{"formula": "adsorbate-free Ir(111)", "case": "band of the Ir-H stretch of IrH bonded to 9 Ir (one mode per cell) at the reacting site before the step Cl* + H* → HCl (earlier: HCl dissociates at a bond to H), in-plane cell area of 1.0 nm²", "xc": "rev-vdW-DF2", "⟨d⟩ of the stretching bonds [Å]": 1.607}
{"formula": "(0001) surface of LaF3", "case": "ligand transfer F* + AlCl(CH3)2 → Cl* + AlF(CH3)2, which hands Cl to a top La atom (originally bonded to 9 F; already with 1 Cl in place of as many F), surface area of 1.33 nm² per cell", "xc": "r2SCAN+rVV10", "remark": "other bonds change too; the saddle covers only part of the step; the saddle may be that of another motion", "Bader charge of the reacting F atom at the transition state [e]": -0.89, "Bader charge of the reacting Al atom at the transition state [e]": 2.44, "Bader charge of the reacting Cl atom at the transition state [e]": -0.82}
{"formula": "orthorhombic PtSi", "sg": "#62", "case": "off-center O on the Si site", "xc": "DFT-PBEsol", "remark": "the crystal distorts easily, so it may depend on the cell; may depend on the cell's size; only metastable, as the same atoms are lower as a pair", "defect relaxation volume (192-site supercell) [Å3]": -0.1, "distance from the point-defect atom to the closest silicon atom [Å]": 1.72, "Δr(O), displacement of the defect atom from the site centre [Å]": 1.10, "Bader charge of the O defect atom [e]": -1.55}
{"formula": "fluorinated monoclinic HfO2(001) with 7.6 × 10¹⁴ bridging F atoms/cm²", "case": "surface O atom (bonded to O and 3 Hf; 2.8 Å below the adsorbate-free surface's top heavy atom) beside reacted F2 (split into 2 × F (on Hf)), coverage 0.95 × 10¹⁴ cm⁻²", "xc": "r2SCAN ΔSCF on r2SCAN+rVV10 geometries", "remark": "its lab check passed, but had no case like this; one of several forms of this termination; the surface is metastable, as it has a lower form; other products may be lower; less sure, as electrons probably drifted into a level that the hole pulls down", "binding energy Eb of the oxygen 1s level with respect to the vacuum level of the surface without adsorbates (calibrated to one measured line) [eV]": 539.49, "O 1s relative binding energy (substrate line set to zero) [eV]": 3.05, "final-state relaxation term in BE(O 1s) − BE(substrate O 1s) [eV]": 0.24}
{"formula": "HF-loaded (4.1 per nm²) GaN(10-10) with one OH bound to each top Ga and one H bound to each top N", "case": "surface area of 0.99 nm² per cell", "xc": "r2SCAN+rVV10", "remark": "a rebuilt layer, which a real surface needn't reach", "nbb,broken per simulation cell": 5}
{"formula": "C on Si's site with added H near the interface of nitrided SiO2 on the polar faces of 4H-SiC", "case": "nitrided SiO2/4H-SiC interface 1 (Si face, (0001)), 3.2 Å into the 4H-SiC", "xc": "HISS", "remark": "one site in one model; not checked against measurements", "binding energy Eb referenced to an isolated H atom, positive for a bound state, with the defect charge unchanged at -1 [eV]": 3.55, "hydrogen binding energy referenced to the isolated atom in the n-type limit (Fermi energy at the CBM of 4H-SiC, positive if favorable) [eV]": 3.55}
{"formula": "O/TiN(111) (1 ML in bulk-continuation N sites, 1/3 of the O present as OH)", "case": "F atom (bonded to C; one of 2 alike) of intact adsorbed CF2, coverage 1.08 × 10¹⁴ cm⁻²", "xc": "PBEsol ΔSCF on r2SCAN+rVV10 geometries", "remark": "not checked against measurements; an idealized termination; at best metastable, as a reacted form is lower", "BE(F 1s) + Φ(adsorbate-free surface) − BE(F 1s, F bonded to C in CF2 gas) [eV]": -5.14}
{"formula": "reaction Al(N(CH3)2)3* → Al(N(CH3)2)2* + N(CH3)2* on Al-terminated RuAl(100) precovered with 1.9 PF3 per nm²", "case": "in-plane cell area 1.61 nm²", "xc": "rev-vdW-DF2", "remark": "this method missed its lab check on clean surfaces' barriers; only an estimate, as no saddle converged; a reactant or product has no intact minimum", "transition-state energy relative to the gas-phase reactant [eV]": -1.97, "transition-state destabilisation relative to the clean surface, both energies referenced to the gas (positive = less stable) [eV]": 0.20}
{"formula": "amorphous Ga2O3 (a-Ga2O3)", "case": "O atom (bonded to 3 Ga; 3.68 Å from the defect) (the higher in shift of 2 such) at an O vacancy (charge 0; the missing O was bonded to 4 Ga; nearest metals Ga at 2.0 Å, Ga at 2.1 Å, Ga at 2.3 Å, Ga at 2.3 Å and Ga at 3.1 Å)", "xc": "DFT (r2SCAN)", "remark": "not checked against measurements; a learned potential made the glass; with the core hole its sign may differ", "O 1s binding energy shift in the initial-state approximation, relative to the O mean in the pristine film [eV]": -0.28, "initial-state ΔBE(O 1s) vs. the same atom without the defect [eV]": 0.06}
{"formula": "GaP", "case": "Ti_Ga center, μ_tot(q = 0) = 1 μB, μ_tot(q = -1) = 2 μB", "xc": "HISS", "remark": "such values missed their lab check", "classical (Franck-Condon) emission energy for radiative electron capture at charge 0 [eV]": 0.78, "vertical optical transition energy for electron ionization at q = -1 [eV]": 1.02, "vertical luminescence energy for valence-band hole capture, initial defect charge -1 [eV]": 1.52, "vertical optical transition energy for hole ionization at q = 0 [eV]": 1.76}
{"formula": "cubic AlNi", "sg": "#221", "case": "randomly distributed C interstitials, 6.1 per 100 lattice sites, initial site selected by a machine-learning potential", "xc": "LDA on PBEsol geometries", "remark": "the interstitials may not be on their most stable site; many interstitials left their starting site", "energy difference per interstitial, starting on the DFT-searched site instead of the original site [eV]": -0.03}
{"formula": "Si3N4 on Si(001)", "case": "Si atom (bonded to 4 N at 1.69 to 1.79 Å; 2.8 Å from the defect's centre; 3.1 Å into the amorphous Si3N4 from the interface) at interstitial H (charge +1; 4.2 Å into the amorphous Si3N4 from the interface) in a stack", "xc": "PBEsol ΔSCF on HSE06 geometries", "remark": "atoms' shifts narrowly missed their lab check; one small model of the interface; the frozen core made Si's shifts 12% too large in test molecules; includes this model's interface dipole", "Si 2p BE shift (zero at the mean line inside defect-free Si) [eV]": 2.57, "Si 2p core-level shift in the initial-state approximation, relative to the average for atoms inside the silicon in the absence of the defect [eV]": 1.29, "core-hole relaxation contribution to the Si 2p photoelectron binding-energy shift, with zero at the mean line inside the defect-free silicon [eV]": 1.28}
{"formula": "gaseous ZrCl4(NCMe)", "case": "name: (acetonitrile)tetrachlorozirconium", "xc": "binary-encounter-Bethe (BEB) theory on G0W0 levels//ωB97X-D3(BJ)", "remark": "not checked against measurements", "12 eV total electron ionisation (EI) cross-section [Å²]": 0.426, "15 eV total electron ionisation (EI) cross-section [Å²]": 3.86, "20 eV total electron ionisation (EI) cross-section [Å²]": 9.73, "30 eV total electron ionisation (EI) cross-section [Å²]": 17.6, "50 eV total electron ionisation (EI) cross-section [Å²]": 23.7, "70 eV total electron ionisation (EI) cross-section [Å²]": 24.8}
{"formula": "clean GaAs(110) surface", "case": "surface Ga atom (bonded to 3 As, and to C of the adsorbate; 0.2 Å below the adsorbate-free surface's top heavy atom) beside intact adsorbed AlEt3, coverage 0.74 × 10¹⁴ cm⁻²", "xc": "PBEsol ΔSCF on r2SCAN+rVV10 geometries", "remark": "its lab check passed, but had no case like this; partly dissociated, with a bond stretched by over 18%; its calibration, in a metal, may not carry over", "binding energy Eb of the gallium 2p3/2 level with respect to the vacuum level of the surface without adsorbates (calibrated to one measured line) [eV]": 1121.27}
{"formula": "zinc-blende SiGe", "sg": "F-43m", "case": "P on Si's site next to a vacancy of Si, an ordered alloy, net spin 2 μB at charge -1 and 1 μB at charge -2", "xc": "DD-r2SCAN", "remark": "the same atoms are lower as another defect; the spin is unsure; such values missed their lab check", "emission FWHM at 0 K for hole capture in charge state -2 [eV]": 0.10}
{"formula": "polar orthorhombic (Pca21) HfO2 with Al on 6.25% of the cation sites and Ta on 6.25% of the cation sites", "case": "clamped to the polar phase's (001) plane at +2% biaxial strain, in its own lowest orientation, one quasi-random Hf28Al2Ta2O64 cell", "xc": "DFT (r2SCAN)", "remark": "not checked against measurements", "smallest of the three pseudocubic lattice parameters [Å]": 4.954, "intermediate pseudocubic lattice parameter [Å]": 5.091, "largest of the three pseudocubic cell lengths [Å]": 5.362}